Calculated properties

HSE06+D3(BJ) predicts that HfZrVS<sub>6</sub> (Cm, No. 8) has a net spin moment of 0.11 μ_B/atom.
GGA-PBEsol predicts that TaFe<sub>4</sub>Cd (F-43m, No. 216) has a net spin moment of 0.98 μ_B/atom.